According to r2SCAN, Mg$_{2}$Ag (P$\bar{6}$2m) has a wavelength of the reflectance dip of 720 nm and a reflectance R(λ$_{dip}$) of 70 %.
According to r2SCAN+U+rVV10, K$_{2}$NiBr$_{6}$ (Fm$\bar{3}$m) has a wavelength of the reflectance dip of 700 nm and a reflectance R(λ$_{dip}$) of 2 %.